formula	space group	theory	result
orthorhombic Ga5Ag2Ca	Immm	r2SCAN	unscreened plasma energy of the conduction electrons 5.21 eV; minimum Drude plasma frequency over polarization directions 4.79 eV; lowest plasmon energy ħω_pl 12.30 eV; localised surface plasmon Q factor (−ε_1/ε_2) for 633 nm light 0.51; α_s (opaque sample) 30 %; visible transmittance T_vis at a film thickness of 10 nm 14 %
BaSn4Te5	Immm	HSE06	theoretical direct band gap 0.81 eV; theoretical band gap with SOC 0.60 eV; theoretical SOC-corrected minimum direct gap 0.60 eV
hexagonal Rh5Gd	P6/mmm	r2SCAN	magnetic moment per atom 1.15 μB/atom
C14H15N3O4S	P-1	r2SCAN+rVV10	theoretical direct band gap 1.87 eV